DFT results

Cs2ZnSi (space group Cmcm), neutral Cu interstitial, 32-atom cell
functional: r²SCAN
total magnetization of the cell: 1 μ_B
maximum atom-resolved spin moment: 0.093 μ_B

ordered In$_{0.625}$Ga$_{0.375}$Te$_{0.5}$Se$_{0.5}$ (space group No. 156), P$_{Se}$ (site 2 of 4), 1/12 substitution
functional: BLYP+D3(BJ)
remark: doubtful
total magnetization of the cell: 0.471 μ_B
maximum atom-resolved spin moment: 0.148 μ_B

ordered Mg$_{0.25}$Cd$_{0.75}$Te (space group No. 6), Vac$_{Cd}^{0}$ (site 1 of 3), 32-atom host supercell
functional: r²SCAN
remark: doubtful: the moment doesn't fit the electron count, so bands are partly filled on this k-mesh
total magnetization of the cell: 1.25 μ_B
maximum atom-resolved spin moment: 0.173 μ_B

CrIr$_3$ (space group No. 194), Vac$_{Cr}^{0}$, 24-atom host supercell
functional: PBEsol
remark: doubtful
total magnetization of the cell: 0.000 μ_B

ordered In$_{0.25}$Ga$_{0.75}$Se, Vac$_{Ga}^{0}$ (site 1 of 3) in a sheet, 32-atom host supercell
functional: PBEsol
remark: doubtful
total magnetization of the cell: 0.242 μ_B
maximum atom-resolved spin moment: 0.009 μ_B

Ba$_2$LaTaO$_6$ (space group No. 148), P$_{O}$, 1/18 substitution
functional: rMS-RPBEl
total magnetization of the cell: 1 μ_B
maximum atom-resolved spin moment: 0.322 μ_B

B3 magnesium telluride, Ge$_{Te}$, 1/16 substitution
functional: RS-DDH
total magnetization of the cell: 2 μ_B
maximum atom-resolved spin moment: 0.554 μ_B

HfSiC$_2$ (space group No. 186), Al$_{Si}$ (site 1 of 2), 8.33% Al doping
functional: DD-r2SCANH
remark: doubtful: the k-mesh, or the interpolation on it, may be too coarse
total magnetization of the cell: 1 μ_B
maximum atom-resolved spin moment: 0.108 μ_B

NiWO4 (space group P2/c), Pd substituting for Ni, 25% Pd
functional: PBEsol
remark: not the ground state
total magnetization of the cell: 4.001 μ_B
maximum atom-resolved spin moment: 1.492 μ_B

SiSSe (space group No. 2), Cl$_{S}$, 1/12 substitution
functional: r2SCAN+D3(BJ)
total magnetization of the cell: 1 μ_B
maximum atom-resolved spin moment: 0.278 μ_B

SnSi$_2$ (space group No. 10), N$_{Si}$ (site 2 of 4), 1/16 substitution
functional: LDA
remark: doubtful: the moment doesn't fit the electron count, so bands are partly filled on this k-mesh
total magnetization of the cell: 0.624 μ_B
maximum atom-resolved spin moment: 0.261 μ_B

Al$_6$P$_3$As$_2$Sb (space group No. 8), Hg$_{Al}$ (site 4 of 6), 1/36 substitution
functional: r2SCAN+D3(BJ)-ATM
remark: doubtful: the moment doesn't fit the electron count, so bands are partly filled on this k-mesh
total magnetization of the cell: 0.756 μ_B
maximum atom-resolved spin moment: 0.063 μ_B